Computed values

optPBE-vdW run on PbCd5Te6 (R3) finished: heat of formation = -0.38 eV atom⁻¹
PBEsol run on Ba2AuO2Cl (R-3m) finished: heat of formation = -2.12 eV atom⁻¹
HSE06 run on orthorhombic Sr2SnS3Se (#40) finished: heat of formation = -1.50 eV atom⁻¹
vdW-DF2 run on trigonal Rb2LiIrI6 (#164) finished: heat of formation = -1.18 eV atom⁻¹
r2SCAN run on trigonal BaLaNi2As2 (#164) finished: heat of formation = -1.02 eV atom⁻¹
r2SCAN run on rhombohedral In3Al2P3N2 (#160) finished: heat of formation = -0.30 eV atom⁻¹
rev-vdW-DF2 run on cubic ScZn3 (#221) (remark: doubtful: it includes the strain energy of another functional's geometry) finished: heat of formation = -0.28 eV atom⁻¹
PET-MAD-S 1.6 (machine-learned potential) run on SrLi6F8 (R-3) finished: heat of formation = -3.33 eV atom⁻¹